Simulation summary

Compound; Case; Method; Remark; Standard deviation of the full EPR spectrum due to In, Ga and H hyperfine splittings [mT]; Standard deviation of the full EPR spectrum due to In, Ga and H hyperfine splittings excluding the largest-contributing nucleus [mT]; Spin-density participation ratio normalised to a cell of about 170 atoms
low-density a-InGaZnO4 (ρ = 4.75 g/cm³); "O vacancy holding one H (charge 0; as H on metal; the missing O was bonded to 2 In and 1 Zn; nearest metals In at 2.1 Å, Zn at 2.2 Å, In at 2.4 Å, Ga at 3.1 Å and Ga at 3.8 Å)"; LAK on r2SCAN geometries; "not checked against measurements; a learned potential made the glass; it may ionize in a larger cell; this form is never the stable one in HSE06"; 712.2; 36.5; 0.025